Simulation summary

MgCdSeS (P3m1, #156) by r2SCAN+rVV10 -> lattice thermal conductivity in its best direction at 300 K by the Boltzmann equation in r2SCAN 10.08 W/(m K)
Mg3WO6 (R-3, #148) by DFT (r2SCAN) -> lattice thermal conductivity in its best direction at 300 K by the Boltzmann equation in r2SCAN 3.79 W/(m K)
La2GeCl2 (P-3m1) by r2SCAN+rVV10 -> lattice thermal conductivity in its best direction at 300 K by the Boltzmann equation in r2SCAN 3.12 W/(m K)
Ga2GeTe (I-42d, #122) by r2SCAN+rVV10 -> lattice thermal conductivity in its best direction at 300 K by the Boltzmann equation in r2SCAN 11.06 W/(m K)
CuHg2BS4 (I-4, #82) by DFT (r2SCAN) -> lattice thermal conductivity in its best direction at 300 K by the Boltzmann equation in r2SCAN 0.87 W/(m K)
AgZnGaTe3 (I-42d, #122), temperature: 300 by r2SCAN+rVV10 -> lattice thermal conductivity in its best direction at 300 K by the Boltzmann equation in r2SCAN 2.44 W/(m K), mean lattice thermal conductivity with one isotope of each element at 300 K by the Boltzmann equation in r2SCAN 2.30 W/(m K), share of the heat-carrying phonons' scattering that is by four-phonon collisions at 300 K by the Boltzmann equation in r2SCAN 21.0 %, free path beyond which half of the heat is carried at 300 K by the Boltzmann equation in r2SCAN 106.4 nm, lattice thermal conductivity along a at 300 K by the Boltzmann equation in r2SCAN 2.44 W/(m K), lattice thermal conductivity along b at 300 K by the Boltzmann equation in r2SCAN 2.44 W/(m K)
ErBiO3 (Pnma, #62), temperature: 300 by DFT (r2SCAN) -> lattice thermal conductivity in its best direction at 300 K by the Boltzmann equation in r2SCAN 5.16 W/(m K), mean lattice thermal conductivity with one isotope of each element at 300 K by the Boltzmann equation in r2SCAN 4.87 W/(m K), share of the heat-carrying phonons' scattering that is by four-phonon collisions at 300 K by the Boltzmann equation in r2SCAN 8.5 %, free path beyond which half of the heat is carried at 300 K by the Boltzmann equation in r2SCAN 23.7 nm, lattice thermal conductivity along a at 300 K by the Boltzmann equation in r2SCAN 4.81 W/(m K), lattice thermal conductivity along b at 300 K by the Boltzmann equation in r2SCAN 4.57 W/(m K)
In2AlP3 (Imm2, #44), temperature: 300 by DFT (r2SCAN) -> lattice thermal conductivity in its best direction at 300 K by the Boltzmann equation in r2SCAN 39.91 W/(m K), mean lattice thermal conductivity with one isotope of each element at 300 K by the Boltzmann equation in r2SCAN 33.49 W/(m K), share of the heat-carrying phonons' scattering that is by four-phonon collisions at 300 K by the Boltzmann equation in r2SCAN 10.9 %, free path beyond which half of the heat is carried at 300 K by the Boltzmann equation in r2SCAN 528.9 nm, lattice thermal conductivity along a at 300 K by the Boltzmann equation in r2SCAN 30.41 W/(m K), lattice thermal conductivity along b at 300 K by the Boltzmann equation in r2SCAN 39.91 W/(m K)
SrBi2O6 (P-31m, #162) by r2SCAN+rVV10 -> lattice thermal conductivity in its best direction at 300 K by the Boltzmann equation in r2SCAN 7.62 W/(m K)
PrZnSbO (P4/nmm, #129) by r2SCAN+rVV10 -> lattice thermal conductivity in its best direction at 300 K by the Boltzmann equation in r2SCAN 4.73 W/(m K)
elpasolite Rb2NaAlF6 (Fm-3m, #225) by DFT (r2SCAN) -> lattice thermal conductivity in its best direction at 300 K by the Boltzmann equation in r2SCAN 2.93 W/(m K)
CaSmMgNbO6 (Pc, #7) by DFT (r2SCAN) -> lattice thermal conductivity in its best direction at 300 K by the Boltzmann equation in r2SCAN 3.65 W/(m K), rise in the lattice thermal conductivity in r2SCAN at 300 K with one isotope of each element 0.87 %